Calculated properties

At the DFT-r2SCAN level, Ti$_2$V$_2$Si$_2$C in Cm, no. 8 (remark: doubtful: the cell and its end members may not have kept one structure) shows an energy of mixing ΔE$_{mix}$ (reference states: Ti$_2$V$_2$C$_3$ and Ti$_2$V$_2$Si$_3$, both in space group C2/m) of 99.31 meV atom⁻¹.